First-principles data

crystal  symmetry  system  functional  remark  result  expt.
InN  I4/mmm  under -2.4% of biaxial strain in the (001) plane  DFT (PBEsol)  -  cell parameter a 3.209 Å; c lattice constant 4.736 Å  -
YMnGeO5  P-1  Al atom occupying a Ge lattice site, 1-in-4 replacement  HSE06 hybrid DFT  -  cell parameter a 5.430 Å; lattice parameter b 5.608 Å; c lattice constant 6.869 Å; avg. dopant–NN distance (4 neighbors) 1.761 Å; ΔV_atom/V_atom -2.038 %  -
spinel Ni2GeO4  -  Zr atom occupying a Ni lattice site, 1-in-8 replacement  r2SCAN meta-GGA  -  cell parameter a 8.345 Å; avg. dopant–NN distance (6 neighbors) 2.116 Å; ΔV_atom/V_atom 4.554 %  -
Ta2MoPd  P4/mmm  W atom occupying a Ta lattice site, 1-in-16 replacement  r2SCAN meta-GGA  -  cell parameter a 3.251 Å; c lattice constant 6.253 Å; avg. dopant–NN distance (14 neighbors) 2.941 Å; ΔV_atom/V_atom -0.377 %  -
ordered PbS0.2Se0.4Te0.4  Cm  -  r2SCAN meta-GGA  doubtful: the k-mesh, or the interpolation on it, may be too coarse  cell parameter a 14.78 Å; lattice parameter b 4.439 Å; c lattice constant 10.91 Å  -
ZrMo2O8  C2/m  -  r2SCAN+D3(BJ)  -  cell parameter a 9.776 Å; lattice parameter b 6.020 Å; c lattice constant 5.439 Å; mass per unit volume 4.277 g/cm^3; nearest-neighbor distance averaged over all atoms 1.790 Å; average distance d_avg from Zr to the 6 nearest atoms 2.083 Å  ZrMo2O8 (monoclinic, C2/c): density 4.771 g/cm³ (powder, X-ray density, X-ray diffraction)
Mg14YSn  Amm2  Cd atom occupying a Mg lattice site (site 4 of 7), 1-in-42 replacement  r2SCAN meta-GGA  -  cell parameter a 10.37 Å; lattice parameter b 6.307 Å; c lattice constant 11.34 Å; avg. dopant–NN distance (12 neighbors) 3.181 Å; ΔV_atom/V_atom -0.397 %  -
ordered Sc0.5In0.5N  Pmma  As atom occupying a N lattice site (next to 5 In and 1 Sc), 1-in-16 replacement  r2SCAN meta-GGA  -  cell parameter a 6.570 Å; lattice parameter b 3.304 Å; c lattice constant 9.320 Å; avg. dopant–NN distance (6 neighbors) 2.512 Å; ΔV_atom/V_atom 5.297 %  -
Cu8Ge  I4/mmm  Pd atom occupying a Cu lattice site (next to 10 Cu and 2 Ge), 1-in-24 replacement  DFT (PBEsol)  -  cell parameter a 7.644 Å; c lattice constant 3.649 Å; avg. dopant–NN distance (12 neighbors) 2.593 Å; ΔV_atom/V_atom 1.222 %  -
2H-WTe2  P63/mmc  Sn substituting for W, 1 in 8  r2SCAN+rVV10  -  cell parameter a 3.533 Å; c lattice constant 14.71 Å; avg. dopant–NN distance (6 neighbors) 2.987 Å; ΔV_atom/V_atom 4.902 %  -
cubic KTaO3  -  Mg atom occupying a K lattice site, 1-in-8 replacement  r2SCAN meta-GGA  doubtful: the cell's symmetry or starting geometry may have kept it from a lower structure  cell parameter a 3.984 Å; avg. dopant–NN distance (12 neighbors) 2.739 Å; ΔV_atom/V_atom -0.457 %  -
Ga2SSe2  Imm2  -  r2SCAN meta-GGA  -  cell parameter a 3.835 Å; lattice parameter b 11.40 Å; c lattice constant 5.563 Å  -
YAgAl2  C2/m  -  r2SCAN meta-GGA  -  cell parameter a 9.618 Å; lattice parameter b 5.553 Å; c lattice constant 9.327 Å  -
Fe4CoNi3B4  Amm2  -  r2SCAN meta-GGA  -  cell parameter a 7.033 Å; lattice parameter b 4.172 Å; c lattice constant 7.243 Å  -
Ag3PSe4  Pmn2_1  Pd atom occupying a P lattice site, 1-in-4 replacement  r2SCAN meta-GGA  -  cell parameter a 7.948 Å; lattice parameter b 7.155 Å; c lattice constant 6.766 Å; avg. dopant–NN distance (4 neighbors) 2.432 Å; ΔV_atom/V_atom -1.371 %  -
Ca2Pd  P-62m  -  r2SCAN meta-GGA  -  cell parameter a 7.923 Å; c lattice constant 4.457 Å; mass per unit volume 3.836 g/cm^3; nearest-neighbor distance averaged over all atoms 3.082 Å; closest atom–atom distance 2.987 Å  -
La2Cu3Ge  Fmmm  -  r2SCAN meta-GGA  -  cell parameter a 8.013 Å; lattice parameter b 8.659 Å; c lattice constant 14.87 Å  -
kesterite Cu2ZnSnS4  -  Ge atom occupying a Zn lattice site, 1-in-4 replacement  r2SCAN meta-GGA  -  cell parameter a 5.439 Å; c lattice constant 10.96 Å; avg. dopant–NN distance (4 neighbors) 2.574 Å; ΔV_atom/V_atom 2.234 %  -
Ca3Zr3Te3S2O16  P1  far pair  HSE06 hybrid DFT  -  cell parameter a 7.669 Å; lattice parameter b 7.182 Å; c lattice constant 8.079 Å; d_min(S–S) 3.579 Å  -
SrNbIr  P4/nmm  W substituting for Nb, 1 in 8  r2SCAN meta-GGA  -  cell parameter a 4.552 Å; c lattice constant 7.352 Å; avg. dopant–NN distance (4 neighbors) 2.520 Å; ΔV_atom/V_atom -0.314 %  -
MoNi5  F-43m  Pb atom occupying a Mo lattice site, 1-in-4 replacement  r2SCAN meta-GGA  -  cell parameter a 6.535 Å; avg. dopant–NN distance (16 neighbors) 2.810 Å; ΔV_atom/V_atom 3.051 %  -
Pb3O4  P4_2/mbc  -  HSE06 hybrid DFT  -  cell parameter a 8.945 Å; c lattice constant 6.609 Å  a = 8.815, c = 6.565 Å (minium)
ZrIr2In  P4/mmm  Ta atom occupying a Zr lattice site, 1-in-8 replacement  r2SCAN meta-GGA  -  cell parameter a 4.310 Å; c lattice constant 3.674 Å; avg. dopant–NN distance (12 neighbors) 2.862 Å; ΔV_atom/V_atom -0.473 %  -
TaNi2Te3  -  Mn atom occupying a Ni lattice site (9-fold site) in a sheet, 1-in-12 replacement  r2SCAN meta-GGA  -  cell parameter a 3.723 Å; lattice parameter b 10.78 Å; thickness between the outermost atoms 3.914 Å; avg. dopant–NN distance (9 neighbors) 2.691 Å; relative variation of the area per atom 1.159 %  -
ordered Mg0.125Cd0.125Zn0.75S  P-42m  Hg atom occupying a Zn lattice site (site 1 of 3), 1-in-12 replacement  r2SCAN meta-GGA  -  cell parameter a 5.509 Å; c lattice constant 11.05 Å; avg. dopant–NN distance (4 neighbors) 2.545 Å; ΔV_atom/V_atom 1.692 %  -
In5N3As2  R-3m  -  DFT (PBEsol)  -  cell parameter a 3.463 Å; c lattice constant 47.18 Å  -
MoNi14Ga  P4/mmm  Co atom occupying a Ni lattice site (site 1 of 5), 1-in-28 replacement  r2SCAN meta-GGA  -  cell parameter a 4.984 Å; c lattice constant 7.042 Å; avg. dopant–NN distance (12 neighbors) 2.473 Å; ΔV_atom/V_atom 0.088 %  -
wurtzite InSb  -  Pd atom occupying an In lattice site, doped with 12.5% palladium  r2SCAN meta-GGA  -  cell parameter a 4.573 Å; c lattice constant 7.529 Å; avg. dopant–NN distance (4 neighbors) 2.606 Å; ΔV_atom/V_atom -3.371 %  -
Ga2BP3  P3m1  -  HSE06 hybrid DFT  -  cell parameter a 3.647 Å; c lattice constant 9.053 Å; mass per unit volume 3.873 g/cm^3; nearest-neighbor distance averaged over all atoms 2.163 Å; closest atom–atom distance 1.960 Å  -
TaW2Mo2Si10  I4/mmm  Sn atom occupying a Si lattice site (next to 5 Si, 1 Ta and 4 W), doped with 2.5% tin  r2SCAN meta-GGA  -  cell parameter a 3.228 Å; c lattice constant 39.59 Å; avg. dopant–NN distance (10 neighbors) 2.719 Å; ΔV_atom/V_atom 1.158 %  -
Ra2YOsO6  Fm-3m  S atom occupying an O lattice site, 1-in-18 replacement  r2SCAN meta-GGA  not the ground state  cell parameter a 8.568 Å; mean nearest-neighbor distance dNN of the dopant site 2.287 Å; ΔV_atom/V_atom 3.810 %  -
beta-MoGe2  I4/mmm  -  r2SCAN meta-GGA  -  cell parameter a 3.320 Å; c lattice constant 8.192 Å; mass per unit volume 8.874 g/cm^3; nearest-neighbor distance averaged over all atoms 2.664 Å; average distance d_avg from Mo to the 10 nearest atoms 2.710 Å  a = 3.313, c = 8.195 Å (β, X-ray diffraction), density 8.91 g/cm³ (β, MoSi2 type, X-ray)